{"formula": "P21/c HfO2 with 6.25% of the cations replaced by Gd and 6.25% by Ta", "case": "stress-free, one quasi-random Hf28Gd2Ta2O64 cell", "xc": "r2SCAN+rVV10", "remark": "not checked against measurements", "mean optical dielectric constant": 4.63}
{"formula": "cyclo-CCHCHCHCHCH adsorbed on Ir(211)", "xc": "rev-vdW-DF2", "net QTAIM charge on the adsorbate [e]": -0.28, "adsorbate-induced work function change, one adsorbate per 1.09 nm² [eV]": -0.95, "highest harmonic vibrational frequency of the adsorbate [cm-1]": 3092}